Simulation summary

(100) TiAl3-type VPt3 surface, film thickness 5.8 Å; DFT (PBEsol); near-Fermi-level density of states (DOS, window half-width ≈ 0.2 eV) 1.145 states/eV per atom; spin polarisation in the vicinity of the Fermi level 38.66 %; largest local magnetic moment (spin contribution) 1.562 μB
Mg3Cd4Hg2Zn3S12 (space group P31m, no. 157); DFT (PBEsol); electron band mass 0.15 m_e
HfZrC2 (space group Pmmn, no. 59); DFT-LDA; near-Fermi-level density of states (DOS, window half-width ≈ 0.4 eV) 0.149 states/eV per atom
(100) AlGa2N3 surface (space group Imm2, no. 44), film thickness 7.9 Å; DFT (r2SCAN); mean distance to the closest neighbouring atom 1.864 angstrom; separation of the film's two opposite outermost atomic planes 6.352 angstrom; shortest nearest-neighbor distance 1.786 angstrom
La8O4Se3S5 (space group P1, no. 1); PBE+D3(BJ) (remark: doubtful: it includes the strain energy of another functional's geometry); ΔH_f -2.79 eV atom⁻¹
(10-10) AuCuSn2 surface (space group P-3m1, no. 164), film thickness 14.7 Å; PBE+D3 (remark: doubtful); near-Fermi-level density of states (DOS, window half-width ≈ 0.2 eV) 0.389 states/eV per atom
(110) zinc blende GaAs surface (space group F-43m, no. 216), film thickness 12.2 Å; DFT (PBEsol); valence band maximum below the vacuum level 4.87 eV [experiment: ionisation energy = 5.47 eV (single crystal, (110) face, cleaved surface, photoelectric yield spectra)]
NbW2Mo2 (space group I4mm, no. 107), Pb incorporated on the Mo sublattice (Pb_Mo) (next to 4 Nb and 4 W), dopant: Pb, 25%; WC; near-Fermi-level density of states (DOS, window half-width ≈ 0.4 eV) 0.759 states/eV per atom
(100) BaTeS2 surface (space group P-42_1m, no. 113), film thickness 7.2 Å; DFT (r2SCAN); E_surf 0.29 J/m2
CrFeO3 (space group R-3, no. 148), Cd incorporated on the Fe sublattice (Cd_Fe), 1 in every 8 substituted; r2SCAN+rVV10 (remark: doubtful: it includes the strain energy of another functional's geometry); substitutional energy 1.92 eV
Cu2InAlO4 (space group P-3m1); MACE-MPA-0 (machine-learned potential) (remark: without LO-TO splitting); maximum zone-center phonon frequency (no LO-TO splitting) 711 1/cm
Ga3AlAs4 (space group R3m), (11-20) surface, 10.0 Å film; HSE06+D3(BJ)-ATM; calculated band-gap energy 1.32 eV [experiment: Ga0.75Al0.25As (alloy, F-43m): band gap = 1.81 eV (film, 300 K, direct, reflectivity)]